According to r2SCAN, AgGaMg2S4 [Pmn2_1, No. 31] has a modulus of rigidity (G) of 21 GPa and a Young's modulus of 56 GPa.
According to r2SCAN, GaS6Sc3 [R3, No. 146] has a modulus of rigidity (G) of 31 GPa and a Young's modulus of 84 GPa.
At the r2SCAN level, As4Mo5 [I4/m, No. 87] shows a modulus of rigidity (G) of 91 GPa and a Young's modulus of 230 GPa.
According to r2SCAN+rVV10, LaRhSn [P-62m, No. 189] has a modulus of rigidity (G) of 35 GPa and a Young's modulus of 95 GPa.
At the r2SCAN level, C3HfTi2 [Immm, No. 71] shows a modulus of rigidity (G) of 187 GPa and a Young's modulus of 451 GPa.
According to r2SCAN+rVV10, NSc2 [R-3m, No. 166] has a modulus of rigidity (G) of 57 GPa and a Young's modulus of 145 GPa.
According to r2SCAN, ThGeO4 [I41/amd] has a modulus of rigidity (G) of 56 GPa and a Young's modulus of 152 GPa.
At the r2SCAN+rVV10 level, Dy3Mg8 [R-3m] shows a modulus of rigidity (G) of 29 GPa and a Young's modulus of 71 GPa.
According to r2SCAN+rVV10, FNa2S2V [P-3m1, No. 164] has a modulus of rigidity (G) of 39 GPa and a Young's modulus of 96 GPa.
According to r2SCAN+rVV10, Sr2Cu2ZrS5 [C2/m] has a modulus of rigidity (G) of 37 GPa and a Young's modulus of 93 GPa.
At the r2SCAN+U+rVV10 level, Cl8Li3Mn2 [C2/m, No. 12] shows a modulus of rigidity (G) of 13 GPa and a Young's modulus of 33 GPa.
According to r2SCAN, Fe4Si7Ta4 [I4/mmm, No. 139] has a modulus of rigidity (G) of 132 GPa and a Young's modulus of 326 GPa.